DFT results

| Crystal | Symmetry | System | Method | Remark | Largest single-site spin moment (m_max) [μ_B] | expt. |
|---|---|---|---|---|---|---|
| F5Li2MoO | Cm | neutral molybdenum-on-lithium antisite, 27-atom cell | PBEsol | doubtful: differences from other cells or methods may come from unequal k-meshes, smearings or other settings | 1.507 | - |
| Mn3As | P21/m | - | r²SCAN | doubtful | 4.056 | - |
| CrF6LiSr | P312 | - | PBEsol | - | 2.797 | - |
| CsFeLiS2 | Cmme | - | N12 | - | 3.188 | - |
| (001)-oriented CaCoF4 surface | I4_1/a | 5.5 Å film | LDA | - | 2.720 | - |
| CoO6RhSr | P312 | - | HSE06 | - | 1.141 | - |
| Cs2MnP2Se6 | P2_1/c | - | mTASK | - | 4.627 | - |
| InGa3P2As2 | Pmm2 | neutral P vacancy (next to 2 Ga and 2 In), 32-atom cell | r²SCAN | - | 0.100 | - |
| chalcopyrite AgInS2 | I-42d | Lu substituting for Ag, 25% Lu | LDA | - | 0.000 | - |
| ordered Na0.5Li1.5MnBr2Cl2 | Pm | - | r²SCANh | - | 4.565 | - |
| PbTe2Zn | - | neutral vacancy on the zinc sublattice in a sheet, 36-atom cell | PBEsol+D3 | - | 0.000 | - |
| F4NiSr | - | thin (010)-oriented layer, about 7 Å thick (on the ordered crystal's own axes), with Cl for the outermost F | HSE06 | - | 1.759 | - |
| fergusonite GdO4Ta | C2/c | - | HSE06 | - | 6.843 | - |
| (100)-oriented As2BaCrCu surface | I-4m2 | 4.1 Å film | HSE06 | - | 3.408 | - |
| NpAl3 | Pm-3m | - | LDA | - | 3.402 | ordered moment 1.2 μB (AuCu3 type, for Np, neutron diffraction or Mössbauer) |
| (010)-oriented BaFeN3 surface | C2/m | 4.4 Å film | HSE06 | - | 1.764 | - |
| RbTiSe2 | - | (001) film, about 8 Å thick (on the ordered crystal's own axes), with Te for the outermost Se | LDA | - | 0.726 | - |
| PtU | Cmcm | - | PBEsol+SOC | doubtful: this method may have relaxed the cell to another structure than the given one | 0.404 | - |
| SnNb2MoS8 | P3m1 | Sb substituting for Nb (site 2 of 2), 1 in 6 | HSE06+D3(BJ) | - | 0.648 | - |
| Se8VZr3 | R-3m | 2D slab, 1 layer | HSE06+D3(BJ) | doubtful: the cells may be in different spin or electronic states, so their differences needn't come from the stated change | 1.225 | - |
| Sc2CoGa | Fm-3m | - | LDA | not the ground state; doubtful | 0.000 | - |
| (11-20)-oriented CuGdO2 surface | R-3m | 7.2 Å film | HSE06 | - | 6.911 | - |
| BaO4Ru | P2_1/c | - | HLE16 | - | 1.048 | - |
| CrF8Mn2Sr | Cmmm | - | LDA | not the ground state | 4.601 | - |